Simulation summary

1. clean α-Al₂O₃(0001), Ti atom (bonded to 4 I, and to 3 O of the surface) of intact adsorbed TiI4, coverage 0.73 per nm²: r2SCAN+rVV10 (remark: partly dissociated, with a bond stretched by over 18%; at best metastable, as a reacted form is lower) shortest bond length Ti-I 2.73 Å, longest bond length Ti-I 3.14 Å, shortest bond length Ti-O (to the surface) 1.97 Å, longest bond length Ti-O (to the surface) 2.17 Å, height above the adsorbate-free surface's top heavy atom 1.4 Å